DFT results

B2GP-PLYP-D3(BJ)//ωB97X-D3(BJ) gives the gas-phase dissociation Re(NMe2) → Re + NMe2 (remark: not checked against measurements) a bond dissociation energy (BDE) at 0 K of 2.33 eV.